Simulation summary

formula & space group & functional & average volume per atom [A^3/atom] \\
\hline
Ge1 Sn1 & Pmna & r2SCAN & 29 \\